| formula | case | theory | remark | reaction enthalpy at 298 K [eV] |
|---|---|---|---|---|
| reaction Mo(N(CH3)2)4(g) + 4 SiH2I2(g) → MoSi2(s) + 2 SiI4(g) + 4 CH3NCH2(g) + 6 H2(g) | - | CCSD(T) with measured sublimation enthalpies and rev-vdW-DF2's formation energy of the solid | - | 0.03 |
| reaction MoF6(g) + 2 NH3(g) → Mo(s) + N2(g) + 6 HF(g) | - | CCSD(T) with measured sublimation enthalpies | - | -0.09 |
| reaction 5 MoI4(g) + 38/3 SiH3Cl(g) → Mo5Si3(s) + 20/3 SiClI3(g) + 3 SiCl2(g) + 19 H2(g) | - | CCSD(T) with measured sublimation enthalpies and rev-vdW-DF2's formation energy of the solid | - | -11.92 |
| reaction CoCp(CO)2(g) + 2 SiH4(g) → CoSi2(s) + CpH(g) + 2 CO(g) + 7/2 H2(g) | - | ωB97M(2) with measured sublimation enthalpies and rev-vdW-DF2's formation energy of the solid | the same calculation in ωB97M-V missed its lab check | 1.19 |
| reaction Rh(Me-amd)(CO)2(g) + [Al(CH3)2Cl]2(g) + 2 H2(g) → RhAl(s) + Al(Me-amd)Cl2(g) + 2 CO(g) + 4 CH4(g) | Me-amd: N,N'-dimethylacetamidinate | ωB97M-V with measured sublimation enthalpies and rev-vdW-DF2's formation energy of the solid | this method missed its lab check | -4.68 |
| reaction Ir(CH2CHCHCH2)Cp(g) + 47/2 N2O(g) → Ir(s) + 9 CO2(g) + 47/2 N2(g) + 11/2 H2O(g) | - | ωB97M(2) with measured sublimation enthalpies | the same calculation in ωB97M-V missed its lab check | -72.43 |
| the reaction Ti(C6H6)2(g) + 9/2 [AlH(CH3)2]2(g) → Al3Ti(s) + 6 Al(CH3)3(g) + 2 C6H6(g) + 9/2 H2(g) | - | ωB97M-V with measured sublimation enthalpies and rev-vdW-DF2's formation energy of the solid | this method missed its lab check | 0.44 |
| reaction 12 Al(CH3)2Cl(g) + ScBr3(g) → Al3Sc(s) + 6 Al(CH3)Cl2(g) + 3 AlBr(g) + 18 CH3(g) | - | ωB97M(2) with measured sublimation enthalpies and rev-vdW-DF2's formation energy of the solid | the same calculation in ωB97M-V missed its lab check | 36.17 |
| reaction Rh(EtCp)(CO)2(g) → Rh(s) + cyclo[C(CHCH3)CHCHCHCH](g) + 2 CO(g) + 1/2 H2(g) | - | ωB97M-V with measured sublimation enthalpies | this method missed its lab check | 1.44 |
| the reaction Ru(tmm)(CO)3(g) + SiCl4(g) → Ru(s) + SiCl2(g) + 2 C2H2(g) + 3 CO(g) + 2 HCl(g) | tmm: trimethylenemethane | ωB97M-V with measured sublimation enthalpies | this method missed its lab check | 8.07 |
| reaction 2 RuCp2(g) + 3 SiH2I2(g) → Ru2Si3(s) + 10 C2H2(g) + 3 H2(g) + 3 I2(g) | - | CCSD(T) with measured sublimation enthalpies and rev-vdW-DF2's formation energy of the solid | - | 19.81 |
| the reaction 3 Ir(C2H4)2Cp(g) + 5 SiH3CH3(g) → Ir3Si5(s) + 3 CpH(g) + 17/2 C2H4(g) + 17/2 H2(g) | - | ωB97M-V with measured sublimation enthalpies and rev-vdW-DF2's formation energy of the solid | this method missed its lab check | -0.83 |
| reaction Ni(acac)2(g) + 2/3 Si3H8(g) → NiSi2(s) + 2 CH3C(O)CHCCH2(g) + 5/3 H2(g) + 2 H2O(g) | acac: acetylacetonate | CCSD(T) with measured sublimation enthalpies and rev-vdW-DF2's formation energy of the solid | - | 1.44 |
| deposition of TiSi2(s) from TiCl4(g) and 8 SiHCl3(g), releasing 4 SiCl4(g), 2 SiCl2(g) and 8 HCl(g) | - | CCSD(T) with measured sublimation enthalpies and rev-vdW-DF2's formation energy of the solid | - | 8.50 |
| reaction 2 Co(CO)3(NO)(g) + 1/2 Si2Cl6(g) + 13/2 H2(g) → Co2Si(s) + 6 CO(g) + 3 HCl(g) + 2 NH3(g) + 2 H2O(g) | - | ωB97M(2) with measured sublimation enthalpies and rev-vdW-DF2's formation energy of the solid | the same calculation in ωB97M-V missed its lab check | 1.42 |
| reaction Ni(PF3)4(g) + SiHCl3(g) + H2(g) → NiSi(s) + 4 PF3(g) + 3 HCl(g) | - | ωB97M-V with measured sublimation enthalpies and rev-vdW-DF2's formation energy of the solid | this method missed its lab check | 2.28 |
| the reaction 3 Rh(Me-amd)(CO)2(g) + 4 SiH3N(CH3)2(g) → Rh3Si4(s) + 3 CH3NCCH2(g) + 4 CH3NCH2(g) + 3 HCN(g) + 6 CO(g) + 25/2 H2(g) | Me-amd: N,N'-dimethylacetamidinate | ωB97M(2) with measured sublimation enthalpies and rev-vdW-DF2's formation energy of the solid | the same calculation in ωB97M-V missed its lab check | 10.90 |
| reaction Co(iPr-dad)2(g) + Al(CH3CH(CH2)CH3)3(g) → CoAl(s) + 8 CH3CCH(g) + 4 HCN(g) + 23/2 H2(g) | iPr-dad: 1,4-diisopropyl-1,4-diazabutadiene | ωB97M(2) with measured sublimation enthalpies and rev-vdW-DF2's formation energy of the solid | the same calculation in ωB97M-V missed its lab check | 22.98 |
| the reaction 2 Ni(CH2CHCH2)2(g) + 6 Al(CH3)2Cl(g) → Ni2Al3(s) + 3 Al(CH3)Cl2(g) + 21/2 C2H2(g) + 13 H2(g) | - | ωB97M(2) with measured sublimation enthalpies and rev-vdW-DF2's formation energy of the solid | the same calculation in ωB97M-V missed its lab check | 23.46 |
| the reaction Ir(CH2CHCH2)3(g) + Al(C2H5)3(g) → IrAl(s) + 15/2 C2H4(g) | - | ωB97M-V with measured sublimation enthalpies and rev-vdW-DF2's formation energy of the solid | this method missed its lab check | 0.54 |
| reaction Co(CO)3(NO)(g) + HCHO(g) → Co(s) + CO2(g) + 3 CO(g) + H2(g) + 1/2 N2(g) | - | ωB97M(2) with measured sublimation enthalpies | the same calculation in ωB97M-V missed its lab check | 0.40 |
| the reaction Ti(CH3CH(CH3)O)4(g) + Al(C2H5)3(g) → TiAl(s) + 2 CH3CH2CH3(g) + 2 CH3CHCH2(g) + C2H4(g) + 4 CO(g) + 11/2 H2(g) | - | ωB97M(2) with measured sublimation enthalpies and rev-vdW-DF2's formation energy of the solid | the same calculation in ωB97M-V missed its lab check | 9.69 |
| reaction 5 Ni(tmeda)Cl2(g) + 3 AlI3(g) → Ni5Al3(s) + 4 tmeda(g) + 2 C2H2(g) + 2 HCN(g) + 9/2 I2(g) + 10 HCl(g) | tmeda: tetramethylethylenediamine | CCSD(T) with measured sublimation enthalpies and rev-vdW-DF2's formation energy of the solid | - | 19.98 |
| reaction Cu(hfac)(vtms)(g) + 3 Al(CH3CH(CH2)CH3)3(g) → CuAl2(s) + Al(CH3CH(CH2)CH3)2(hfac)(g) + vtms(g) + 7/2 CH3CH(CH3)CH3(g) + 7/2 CH3C(CH2)CH3(g) | hfac: hexafluoroacetylacetonate, vtms: vinyltrimethylsilane, SiC5H12 | ωB97M(2) with measured sublimation enthalpies and rev-vdW-DF2's formation energy of the solid | the same calculation in ωB97M-V missed its lab check | -1.92 |
| reaction Ni(CH2CHCH2)2(g) + 3 Al(CH3)3(g) → NiAl3(s) + 15/2 C2H2(g) + 11 H2(g) | - | ωB97M-V with measured sublimation enthalpies and rev-vdW-DF2's formation energy of the solid | this method missed its lab check | 16.64 |
| reaction CoH(PF3)4(g) + 3/2 SiH3Cl(g) → CoSi(s) + 1/2 SiHCl3(g) + 4 PF3(g) + 5/2 H2(g) | - | ωB97M(2) with measured sublimation enthalpies and rev-vdW-DF2's formation energy of the solid | the same calculation in ωB97M-V missed its lab check | 2.61 |
| reaction 2 Ni(Me-amd)2(g) + SiH3CH3(g) → Ni2Si(s) + 2 HMe-amd(g) + 2 CH3NCCH2(g) + 2 CH2NH(g) + 3/2 H2(g) + CH3(g) | HMe-amd: N,N'-dimethylacetamidine, Me-amd: N,N'-dimethylacetamidinate | ωB97M-V with measured sublimation enthalpies and rev-vdW-DF2's formation energy of the solid | this method missed its lab check | 2.76 |
| the reaction 3 Mo(CO)6(g) + SiH3CH3(g) → Mo3Si(s) + 18 CO(g) + H2(g) + CH4(g) | - | ωB97M(2) with measured sublimation enthalpies and rev-vdW-DF2's formation energy of the solid | the same calculation in ωB97M-V missed its lab check | 7.51 |